Simulation summary

| formula | symmetry | functional | remark | energy of mixing ΔE_mix (reference states: PbSe and PbTe, both in space group Fm-3m) [meV/atom] |
|---|---|---|---|---|
| ordered PbTe0.5Se0.5 | No. 123 | PBEsol | doubtful: the cell and its end members may not have kept one structure | 32.39 |